First-principles data

CrB-type TaB, orientation-averaged, single crystal, diffuse surface scattering (p = 0) by r2SCAN+SOC + a Boltzmann size-effect model (remark: not checked against measurements; its bulk resistivity comes from a calculation that missed its lab check) => electrical resistivity as a 5 nm thin film at 295 K 27.4 micro-ohm cm, electrical resistivity as a 10 nm thin film at 295 K 19.8 micro-ohm cm, electrical resistivity as a 20 nm thin film at 295 K 15.5 micro-ohm cm, electrical resistivity as a 50 nm thin film at 295 K 12.8 micro-ohm cm
oxygen vacancy (V_O) in amorphous indium zinc oxide with In:Zn = 1:1, 162-atom cell, configuration 6 by r2SCAN meta-GGA (remark: a learned potential made the glass; not checked against measurements) => minimax barrier for long-range diffusion starting at the lowest-energy site, charge state +2 1.16 eV